Simulation summary

With PBEsol+D3, we obtain for SrZnGe2O6 [R-3, #148] a volume of 13.2 Å³ per atom. Calculations on Y4Al5Zn [Amm2] (-0.5% uniaxial strain along [100]) with HSE06 yield a density of states within about 0.2 eV of the Fermi level of 0.608 states/eV per atom, an energy relative to the unstrained cell of 0.247 meV/atom and a uniaxial stress, positive in tension of -0.645 GPa. Calculations on PdAu6Sn [I4/mmm, #139] (in the unit cell of PdAu6Ga) with PBEsol yield an elastic constant C33 of 237.4 GPa, an elastic constant C44 of 60.69 GPa, a Poisson's ratio (Hill average) of 0.402, a longitudinal speed of sound in a polycrystal of 3.838 km/s, a transverse speed of sound in a polycrystal of 1.555 km/s and an elastic Debye temperature of 206.1 K. Calculations on CaV2S4 [Pnma] with PBEsol yield a volume of 17.4 Å³ per atom.